Relaxed structures from a DFT study of the reaction O-Mg(C5H5)* + N2H4 → O-Mg(NHNH2)* + CpH (co-reactant's ligand exchange; following O-H* + MgCp2 → O-Mg(C5H5)* + CpH; the grafted Mg is bonded to one O and one OH of the surface) on α-cristobalite SiO2(101) with 4.9 single silanols per nm²

They can include metastable forms, forms that only their symmetry keeps from distorting, and reference structures, such as a clean host or a free molecule. Many lattices were held, and may come from another functional. Learned potentials proposed many of the starting structures, and made any amorphous part.

A slab (18 H, 1 Mg, 2 N, 64 O and 32 Si atoms), relaxed in r2SCAN+rVV10 with the first 40 atoms held:
117
Lattice="12.8567 0 0 -2.0524 12.6918 0 0 0 25" pbc="T T F"
H 7.08 2.814 6
H 3.353 5.987 6
H -0.375 9.16 6
H 8.755 12.333 6
H 1.73 0.184 6.474
H 10.859 3.357 6.474
H 7.132 6.53 6.474
H 3.405 9.703 6.474
O 5.86 1.102 7.332
O 2.133 4.275 7.332
O 11.262 7.448 7.332
O 7.535 10.621 7.332
Si 6.589 2.542 7.355
Si 2.862 5.715 7.355
Si -0.866 8.888 7.355
Si 8.264 12.061 7.355
Si 2.254 0.295 7.843
O 9.267 0.518 7.774
Si 11.383 3.467 7.843
O 5.539 3.691 7.774
Si 7.656 6.64 7.843
O 1.812 6.864 7.774
Si 3.929 9.813 7.843
O 10.941 10.037 7.774
O 0 2.816 7.898
O 9.129 5.989 7.898
O 5.402 9.162 7.898
O 1.675 12.335 7.898
Si 5.232 0.017 8.345
O 2.383 1.84 8.29
Si 1.505 3.19 8.345
O 11.512 5.013 8.29
Si 10.634 6.363 8.345
O 7.785 8.186 8.29
Si 6.907 9.536 8.345
O 4.058 11.358 8.29
O 7.806 2.577 8.414
O 4.078 5.75 8.414
O 0.351 8.923 8.414
O 9.481 12.096 8.414
Si 9.103 1.719 8.85
O 10.41 2.671 8.868
Si 5.381 4.896 8.851
O 6.683 5.849 8.866
Si 1.65 8.069 8.86
O 2.958 9.017 8.863
Si 10.779 11.235 8.856
O -0.779 12.197 8.865
O 5.296 0.637 9.83
O 10.653 7.004 9.824
O 6.924 10.192 9.816
O 1.515 3.781 9.854
O 8.88 1.149 10.345
O 10.567 10.653 10.346
O 5.193 4.341 10.358
O 1.447 7.53 10.369
Si 4.525 0.366 11.212
O 9.216 5.316 11.229
O 5.453 8.525 11.209
Si 6.235 9.945 11.248
O 1.657 11.675 11.164
O 0.003 2.182 11.321
Si 0.845 3.567 11.305
Si 9.975 6.75 11.261
O 3.574 1.648 11.49
O -0.113 4.818 11.64
O 8.936 7.941 11.592
O 5.214 11.156 11.576
Si 9.333 1.338 11.886
Si 5.663 4.565 11.892
Si 1.907 7.783 11.908
Si 11.043 10.839 11.887
O 10.789 0.681 12.124
O 3.374 7.141 12.14
O -0.35 10.236 12.128
O 7.131 3.96 12.158
O 9.483 2.897 12.281
O 5.739 6.125 12.296
O 2.027 9.334 12.31
O -1.733 12.413 12.269
O 5.627 0.354 12.431
Si 12.329 1.083 12.383
Si 8.689 4.301 12.386
O 11.13 6.779 12.391
Si 4.918 7.517 12.37
O 7.391 9.951 12.378
Si 1.176 10.726 12.442
O 1.999 3.508 12.454
Si 3.385 2.715 12.689
Si 8.702 9.07 12.736
O 8.264 0.57 12.826
O 4.615 3.741 12.82
Si -0.385 5.96 12.763
O 9.977 10.06 12.828
Si 4.972 12.237 12.764
O 0.865 6.973 12.851
O 8.926 5.004 13.835
O 5.133 8.257 13.809
O 1.409 11.515 13.784
O -0.278 1.765 13.854
O 3.306 1.839 14.094
O 8.33 8.351 14.149
H 4.641 10.447 14.072
O 4.624 11.416 14.132
H 9.824 4.953 14.194
O -0.742 5.258 14.19
H 6.036 8.247 14.162
H 2.416 1.494 14.257
H 8.686 7.469 14.312
Mg 4.703 0.113 14.438
H -0.206 4.507 14.465
H 12.174 1.321 14.605
H 6.34 3.035 14.884
N 6.044 1.112 15.406
N 6.104 2.525 15.733
H 6.746 0.671 15.987
H 5.174 2.847 15.987

A slab (18 H, 1 Mg, 2 N, 64 O and 32 Si atoms), relaxed in r2SCAN+rVV10 with the first 40 atoms held:
117
Lattice="12.8567 0 0 -2.0524 12.6918 0 0 0 25" pbc="T T F"
H 7.08 2.814 6
H 3.353 5.987 6
H -0.375 9.16 6
H 8.755 12.333 6
H 1.73 0.184 6.474
H 10.859 3.357 6.474
H 7.132 6.53 6.474
H 3.405 9.703 6.474
O 5.86 1.102 7.332
O 2.133 4.275 7.332
O 11.262 7.448 7.332
O 7.535 10.621 7.332
Si 6.589 2.542 7.355
Si 2.862 5.715 7.355
Si -0.866 8.888 7.355
Si 8.264 12.061 7.355
Si 2.254 0.295 7.843
O 9.267 0.518 7.774
Si 11.383 3.467 7.843
O 5.539 3.691 7.774
Si 7.656 6.64 7.843
O 1.812 6.864 7.774
Si 3.929 9.813 7.843
O 10.941 10.037 7.774
O 0 2.816 7.898
O 9.129 5.989 7.898
O 5.402 9.162 7.898
O 1.675 12.335 7.898
Si 5.232 0.017 8.345
O 2.383 1.84 8.29
Si 1.505 3.19 8.345
O 11.512 5.013 8.29
Si 10.634 6.363 8.345
O 7.785 8.186 8.29
Si 6.907 9.536 8.345
O 4.058 11.358 8.29
O 7.806 2.577 8.414
O 4.078 5.75 8.414
O 0.351 8.923 8.414
O 9.481 12.096 8.414
Si 9.104 1.72 8.847
O 10.41 2.672 8.868
Si 5.38 4.896 8.852
O 6.683 5.849 8.865
Si 1.65 8.068 8.858
O 2.957 9.017 8.863
Si 10.778 11.235 8.855
O -0.778 12.197 8.865
O 5.301 0.636 9.833
O 10.653 7.008 9.822
O 6.916 10.19 9.819
O 1.509 3.778 9.856
O 8.885 1.144 10.341
O 10.56 10.653 10.344
O 5.195 4.336 10.356
O 1.454 7.51 10.36
Si 4.522 0.378 11.215
O 9.222 5.317 11.223
O 5.465 8.504 11.213
O 1.674 11.677 11.16
O 0.003 2.178 11.328
Si 0.843 3.565 11.309
Si 9.978 6.751 11.259
Si 6.24 9.924 11.253
O 3.564 1.653 11.483
O -0.12 4.812 11.644
O 8.936 7.94 11.593
O 5.2 11.122 11.592
Si 9.343 1.342 11.878
Si 5.67 4.549 11.891
Si 1.918 7.766 11.898
Si 11.05 10.834 11.881
O 10.791 0.673 12.128
O 7.142 3.946 12.138
O 3.383 7.124 12.138
O -0.341 10.228 12.098
O 9.497 2.898 12.275
O 5.752 6.108 12.297
O 2.038 9.32 12.276
O -1.73 12.406 12.268
O 5.631 0.386 12.437
Si 12.333 1.076 12.389
Si 8.694 4.299 12.379
O 11.133 6.782 12.389
Si 4.927 7.496 12.377
O 7.398 9.952 12.379
Si 1.187 10.709 12.422
O 1.999 3.513 12.455
Si 3.382 2.713 12.693
Si 8.709 9.069 12.738
Si 4.966 12.248 12.722
O 8.254 0.583 12.809
O 4.62 3.729 12.814
Si -0.383 5.96 12.763
O 0.873 6.965 12.846
O 9.987 10.053 12.827
O 8.934 4.999 13.829
O 5.149 8.233 13.816
O 1.422 11.473 13.773
O -0.278 1.754 13.86
O 3.312 1.838 14.089
H 9.838 4.959 14.175
O -0.75 5.272 14.195
H 6.051 8.202 14.17
O 8.333 8.356 14.153
H 4.687 10.607 14.249
O 4.614 11.569 14.167
H 2.417 1.565 14.335
H 8.712 7.488 14.336
Mg 4.656 0.058 14.534
H -0.191 4.554 14.507
H 12.187 1.307 14.616
N 5.436 0.955 16.037
H 5.163 1.88 16.344
H 7.273 0.21 16.391
N 6.485 0.536 16.944
H 4.113 12.414 17.464

A slab (18 H, 1 Mg, 2 N, 64 O and 32 Si atoms), relaxed in r2SCAN+rVV10 with the first 40 atoms held:
117
Lattice="12.8567 0 0 -2.0524 12.6918 0 0 0 25" pbc="T T F"
H 7.08 2.814 6
H 3.353 5.987 6
H -0.375 9.16 6
H 8.755 12.333 6
H 1.73 0.184 6.474
H 10.859 3.357 6.474
H 7.132 6.53 6.474
H 3.405 9.703 6.474
O 5.86 1.102 7.332
O 2.133 4.275 7.332
O 11.262 7.448 7.332
O 7.535 10.621 7.332
Si 6.589 2.542 7.355
Si 2.862 5.715 7.355
Si -0.866 8.888 7.355
Si 8.264 12.061 7.355
Si 2.254 0.295 7.843
O 9.267 0.518 7.774
Si 11.383 3.467 7.843
O 5.539 3.691 7.774
Si 7.656 6.64 7.843
O 1.812 6.864 7.774
Si 3.929 9.813 7.843
O 10.941 10.037 7.774
O 0 2.816 7.898
O 9.129 5.989 7.898
O 5.402 9.162 7.898
O 1.675 12.335 7.898
Si 5.232 0.017 8.345
O 2.383 1.84 8.29
Si 1.505 3.19 8.345
O 11.512 5.013 8.29
Si 10.634 6.363 8.345
O 7.785 8.186 8.29
Si 6.907 9.536 8.345
O 4.058 11.358 8.29
O 7.806 2.577 8.414
O 4.078 5.75 8.414
O 0.351 8.923 8.414
O 9.481 12.096 8.414
Si 9.104 1.72 8.848
O 10.41 2.672 8.867
Si 5.38 4.896 8.852
O 6.683 5.849 8.865
Si 1.65 8.068 8.859
O 2.957 9.017 8.862
Si 10.778 11.235 8.855
O -0.779 12.197 8.864
O 5.298 0.637 9.832
O 10.653 7.008 9.822
O 6.922 10.191 9.818
O 1.506 3.781 9.854
O 8.889 1.144 10.342
O 10.561 10.647 10.341
O 5.192 4.34 10.357
O 1.454 7.515 10.362
Si 4.518 0.381 11.213
O 9.22 5.32 11.225
O 5.463 8.508 11.209
Si 6.239 9.928 11.248
O 1.663 11.683 11.162
O -0.003 2.187 11.33
Si 0.839 3.572 11.307
Si 9.976 6.754 11.259
O 3.565 1.659 11.482
O -0.121 4.823 11.641
O 8.934 7.944 11.59
O 5.2 11.129 11.577
Si 9.342 1.344 11.881
Si 5.666 4.555 11.892
Si 1.916 7.776 11.9
Si 11.048 10.834 11.879
O 10.791 0.68 12.136
O 7.138 3.952 12.137
O 3.381 7.134 12.141
O -0.345 10.228 12.102
O 9.492 2.901 12.274
O 5.748 6.114 12.298
O 2.037 9.33 12.279
O -1.73 12.408 12.255
O 5.627 0.38 12.434
Si 12.335 1.079 12.389
Si 8.691 4.302 12.38
O 11.13 6.787 12.39
Si 4.926 7.504 12.375
O 7.394 9.954 12.379
Si 1.181 10.717 12.426
O 1.996 3.522 12.451
Si 3.377 2.72 12.69
Si 8.706 9.072 12.736
Si 4.965 12.244 12.718
O 8.251 0.58 12.807
O 4.615 3.736 12.814
Si -0.385 5.968 12.763
O 0.87 6.976 12.847
O 9.983 10.058 12.826
O 8.93 5.003 13.829
O 5.149 8.248 13.811
O 1.412 11.485 13.776
O -0.257 1.746 13.862
O 3.297 1.844 14.085
O 8.332 8.357 14.15
O 4.618 11.539 14.15
H 9.828 4.949 14.186
O -0.746 5.28 14.195
H 6.051 8.218 14.166
H 4.684 10.574 14.207
H 2.399 1.574 14.322
H 8.708 7.486 14.329
Mg 4.654 0.08 14.51
H -0.17 4.582 14.52
H 12.235 1.281 14.621
N 5.536 1.03 15.924
H 5.344 2.002 16.133
H 7.321 0.155 16.223
N 6.642 0.66 16.786
H 4.258 12.679 17.475

A slab (18 H, 1 Mg, 2 N, 64 O and 32 Si atoms), relaxed in r2SCAN+rVV10 with the first 40 atoms held:
117
Lattice="12.8567 0 0 -2.0524 12.6918 0 0 0 25" pbc="T T F"
H 7.08 2.814 6
H 3.353 5.987 6
H -0.375 9.16 6
H 8.755 12.333 6
H 1.73 0.184 6.474
H 10.859 3.357 6.474
H 7.132 6.53 6.474
H 3.405 9.703 6.474
O 5.86 1.102 7.332
O 2.133 4.275 7.332
O 11.262 7.448 7.332
O 7.535 10.621 7.332
Si 6.589 2.542 7.355
Si 2.862 5.715 7.355
Si -0.866 8.888 7.355
Si 8.264 12.061 7.355
Si 2.254 0.294 7.843
O 9.266 0.518 7.774
Si 11.383 3.467 7.843
O 5.539 3.691 7.774
Si 7.656 6.64 7.843
O 1.812 6.864 7.774
Si 3.929 9.813 7.843
O 10.942 10.037 7.774
O 0 2.816 7.898
O 9.129 5.989 7.898
O 5.402 9.162 7.898
O 1.675 12.335 7.898
Si 5.232 0.017 8.345
O 2.383 1.84 8.29
Si 1.505 3.19 8.345
O 11.512 5.013 8.29
Si 10.634 6.363 8.345
O 7.785 8.186 8.29
Si 6.907 9.536 8.345
O 4.058 11.358 8.29
O 7.806 2.577 8.414
O 4.078 5.75 8.414
O 0.351 8.923 8.414
O 9.48 12.096 8.414
Si 9.105 1.72 8.843
Si 5.382 4.895 8.842
O 10.408 2.674 8.865
O 6.68 5.853 8.864
Si 1.649 8.065 8.859
O 2.956 9.016 8.863
Si 10.777 11.236 8.855
O -0.777 12.194 8.865
O 5.288 0.655 9.823
O 10.673 7.017 9.816
O 6.867 10.189 9.83
O 1.548 3.774 9.857
O 8.891 1.138 10.331
O 5.219 4.291 10.328
O 10.546 10.667 10.347
O 1.451 7.479 10.35
Si 4.539 0.37 11.215
O 9.194 5.359 11.202
Si 9.995 6.767 11.25
O 1.723 11.649 11.165
O 0.033 2.141 11.266
Si 0.88 3.522 11.303
O 5.438 8.577 11.316
Si 6.244 9.979 11.308
O 3.542 1.613 11.52
O -0.1 4.761 11.635
O 8.978 7.968 11.589
O 5.266 11.198 11.732
Si 5.699 4.557 11.847
Si 9.382 1.379 11.85
Si 1.931 7.713 11.887
Si 11.075 10.834 11.872
O -0.32 10.203 12.029
O 10.822 0.696 12.092
O 7.159 3.931 12.147
O 3.394 7.062 12.112
O 9.567 2.949 12.188
O 5.804 6.124 12.182
Si 8.713 4.31 12.343
O 2.049 9.268 12.254
O -1.688 12.401 12.28
O 5.641 0.42 12.423
Si 12.365 1.069 12.367
O 11.152 6.744 12.379
Si 4.926 7.473 12.394
O 7.453 9.974 12.383
Si 1.205 10.657 12.392
O 2.011 3.457 12.48
Si 3.427 2.705 12.705
Si -0.37 5.907 12.747
Si 8.75 9.085 12.743
O 8.282 0.72 12.83
O 4.627 3.782 12.783
O 0.883 6.916 12.841
O 10.035 10.058 12.845
Si 5.007 12.343 12.851
O 8.965 4.966 13.819
O 1.393 11.384 13.773
O 12.538 1.743 13.85
O 5.093 8.019 13.908
O 3.493 1.864 14.122
H 9.895 4.991 14.098
O -0.741 5.186 14.168
H 5.982 8.258 14.198
O 8.401 8.354 14.157
H -0.362 4.311 14.314
H 8.702 7.445 14.265
O 4.638 11.921 14.338
H 0.406 1.388 14.373
Mg 2.688 12.574 14.413
H 4.142 2.187 14.781
H 6.985 0.119 15.457
N 5.301 1.026 16.014
H 7.259 1.68 16.223
N 6.709 0.821 16.275
H 4.885 1.373 16.871
H 6.896 0.367 17.17

A slab (18 H, 1 Mg, 2 N, 64 O and 32 Si atoms), relaxed in r2SCAN+rVV10 with the first 40 atoms held:
117
Lattice="12.8567 0 0 -2.0524 12.6918 0 0 0 25" pbc="T T F"
H 7.08 2.814 6
H 3.353 5.987 6
H -0.375 9.16 6
H 8.755 12.333 6
H 1.73 0.184 6.474
H 10.859 3.357 6.474
H 7.132 6.53 6.474
H 3.405 9.703 6.474
O 5.86 1.102 7.332
O 2.133 4.275 7.332
O 11.262 7.448 7.332
O 7.535 10.621 7.332
Si 6.589 2.542 7.355
Si 2.862 5.715 7.355
Si -0.866 8.888 7.355
Si 8.264 12.061 7.355
Si 2.254 0.294 7.843
O 9.266 0.518 7.774
Si 11.383 3.467 7.843
O 5.539 3.691 7.774
Si 7.656 6.64 7.843
O 1.812 6.864 7.774
Si 3.929 9.813 7.843
O 10.942 10.037 7.774
O 0 2.816 7.898
O 9.129 5.989 7.898
O 5.402 9.162 7.898
O 1.675 12.335 7.898
Si 5.232 0.017 8.345
O 2.383 1.84 8.29
Si 1.505 3.19 8.345
O 11.512 5.013 8.29
Si 10.634 6.363 8.345
O 7.785 8.186 8.29
Si 6.907 9.536 8.345
O 4.058 11.358 8.29
O 7.806 2.577 8.414
O 4.078 5.75 8.414
O 0.351 8.923 8.414
O 9.48 12.096 8.414
Si 9.112 1.721 8.841
Si 5.379 4.894 8.85
O 10.406 2.684 8.865
O 6.681 5.849 8.866
Si 1.648 8.063 8.856
O 2.955 9.015 8.865
Si 10.78 11.237 8.856
O -0.776 12.197 8.863
O 5.239 0.645 9.842
O 1.52 3.864 9.804
O 10.652 7.006 9.825
O 6.911 10.158 9.836
O 8.957 1.122 10.331
O 1.432 7.468 10.34
O 5.217 4.302 10.351
O 10.578 10.671 10.352
O 0.063 2.207 11.225
Si 0.835 3.631 11.236
Si 4.541 0.415 11.281
O 9.09 5.461 11.266
Si 9.958 6.832 11.263
O 5.428 8.591 11.343
Si 6.253 9.983 11.297
O 1.705 11.701 11.274
O 3.56 1.659 11.628
O -0.201 4.826 11.56
O 8.994 8.08 11.578
O 5.301 11.252 11.605
Si 9.425 1.428 11.846
Si 5.665 4.561 11.883
Si 1.904 7.704 11.876
Si 11.083 10.899 11.88
O 9.552 3.016 12.115
O 3.368 7.053 12.097
O -0.332 10.242 12.114
O 10.873 0.811 12.19
O 7.124 3.934 12.232
O 5.765 6.128 12.221
O 2.031 9.262 12.229
O -1.651 12.476 12.217
O 2.01 3.682 12.344
Si 12.44 1.159 12.374
Si 8.684 4.349 12.367
O 11.1 6.791 12.409
Si 4.89 7.485 12.407
O 7.415 10.005 12.422
O 5.694 0.427 12.456
Si 1.208 10.652 12.452
Si -0.422 5.93 12.728
O 8.301 0.775 12.807
Si 3.304 2.807 12.754
O 4.64 3.745 12.848
O 0.848 6.918 12.83
Si 8.755 9.168 12.76
Si 5.081 12.323 12.8
O 10.006 10.181 12.855
O -0.14 1.843 13.831
H 6.122 2.26 13.949
O 8.96 4.902 13.878
O 4.999 8.036 13.924
O 1.469 11.274 13.878
H 9.898 4.944 14.128
O -0.781 5.166 14.129
H 0.775 1.785 14.151
O 2.955 2.2 14.205
H 5.828 8.437 14.206
O 8.448 8.427 14.174
H -0.376 4.3 14.268
H 8.867 7.577 14.34
O 4.834 11.795 14.265
Mg 2.973 12.136 14.537
H 3.74 1.915 14.776
H 7.128 1.328 14.873
N 6.317 1.968 14.917
H 6.567 2.82 15.423
N 5.134 1.306 15.451
H 5.21 1.407 16.459
